Calculated properties

CCSD(T)//ωB97X-D3(BJ) run on production of OH⁻ plus Ga(OH) by dissociative attachment of a free electron to vapor-phase Ga(OH)2 (remark: not checked against measurements) finished: E_th (thermochemical, 0 K) = 0.37 eV
DD-RSH-CAM run on alpha-quartz germanium oxide, B-on-Ge substitution (BGe) finished: shortest B–O separation, defect charge +1 = 1.33 Å, boron displacement from the lattice site in the +1 charge state = 0.48 Å, shortest B–O separation, defect charge 0 = 1.36 Å, boron displacement from the lattice site in the 0 charge state = 0.66 Å, shortest B–O separation, defect charge -1 = 1.45 Å, boron displacement from the lattice site in the -1 charge state = 0.07 Å
PBEsol on HSE06 geometries run on ZrO2/SiO2 on a (001)-oriented silicon substrate, model's 2 Si atoms bonded to three Si and one O in the Si in a stack (remark: atoms' shifts narrowly missed their lab check; one small model of the interface; the frozen core made Si's shifts 12% too large in test molecules) finished: mean Si 2p chemical shift (initial state) from the average binding energy in the bulk-like Si region = 0.63 eV, minimum Si 2p binding energy shift without final-state screening, measured from the average line inside the silicon = 0.54 eV, maximum initial-state contribution to the Si 2p binding-energy shift relative to the average line in the Si interior = 0.72 eV
ωB97M-V/SMD//B3LYP-D4 run on the first intermediate in the aqueous cleavage of the Si-N bond of Si(NH2)2F-NHSiH3 (a cluster model of silicon nitride) by water, 6 further explicit waters, in pure water, associative path; at this point: adduct finished: Wiberg bond index of the Si–N bond to the leaving group = 0.75, IAO net charge q(Si) of the central atom = 1.80 e, IAO charge on the leaving N = -1.19 e, Si-O WBO (newly formed bond) = 0.37